DFT results

compound  symmetry  method  result
Sc$_{2}$NiS (scandium nickel sulfide)  Cmcm, #63  r²SCAN  average atomic basin volume of scandium from Bader analysis 11.2 Å³; average atomic basin volume of nickel from Bader analysis 22.0 Å³; average atomic basin volume of sulfur from Bader analysis 24.2 Å³
intermetallic Ti$_{8}$Zn  I4/mmm, #139  r²SCAN  average atomic basin volume of titanium from Bader analysis 16.2 Å³; average atomic basin volume of zinc from Bader analysis 22.5 Å³